crystal, space group, system, method, remark, E_vac − E_VBM [eV]
Ag2RaS4Sn, #23, "(010) face, 7.2-Å-thick slab", HSE, -, 6.49
GaMoO3, #15, "(110) face, 13.4-Å-thick slab", r²SCAN, not the ground state, 4.46
BrRhTe, -, 2D form, SCAN+rVV10, -, 6.06
Hf3S2SeTe3, -, "neutral selenium vacancy defect in a sheet, simulation box of 36 atoms", HSE12, "doubtful: the k-mesh, or the interpolation on it, may be too coarse", 4.53
BaZn2Bi2, P-3m1, "(10-11) surface, 3.6 Å film", HSE, -, 4.15
CGe9, #44, "(100) face, 3.8-Å-thick slab", WC, -, 4.92
NiTa2O6, P42/mnm, "(001) surface, 13.5 Å film", HSEsol, -, 8.23
AlAs3In4N2, #160, "(11-20) face, 5.9-Å-thick slab", r²SCAN+rVV10, -, 5.14
AgLuTe2, #113, "(100) face, 6.9-Å-thick slab", r²SCAN, -, 5.75
ScAlN2, -, "(001) film, about 8 Å thick ({100} on the underlying cubic axes)", r²SCAN, -, 3.13
MgO3Zn2, #164, "(10-10) face, 10.4-Å-thick slab", TM, -, 5.32
SnZnSSe, P3m1, "sheet, 3 layers", HISS, doubtful, 5.19
HKPd, #63, "(100) face, 13.6-Å-thick slab", DFT-LDA, -, 3.50
As4CdIn4Se, #160, "(11-20) face, 6.5-Å-thick slab", r²SCAN, -, 5.22
scheelite-type EuMoO4, -, "(001) face, 8.6-Å-thick slab", GGA-PBEsol, -, 3.79
BaGeO3, #19, "(100) face, 4.6-Å-thick slab", GGA-PBEsol, -, 5.84
GeK2MgSe4, #121, "(100) face, 11.9-Å-thick slab", HSE, -, 6.44
Te2O3F2, P-1, "sheet, 2 layers", r²SCAN+rVV10, -, 7.53
Cs3F6Ir, #12, "(010) face, 9.6-Å-thick slab", HSE, -, 4.75
BeZn2SeTe2, P3m1, "(11-20) surface, 10.2 Å film", GGA-PBEsol, -, 5.37
Cl6HfRb2, -, "(10-11) slab, ~12 Å slab cut parallel to {111} of the cubic parent structure, with K occupying the outermost Rb sites", GGA-PBEsol, "doubtful: the cells may differ in a second way, such as a distortion that only some of them made, so their differences needn't come from the stated change", 7.24
Al2O6SrTi, #15, "(010) face, 11.0-Å-thick slab", TM, -, 6.50
Cd5SSe4, #119, "(100) face, 6.4-Å-thick slab", SCAN+rVV10, -, 5.88
α-spodumene (AlLiO6Si2), -, "(001) face, 4.9-Å-thick slab", GGA-PBEsol, -, 6.30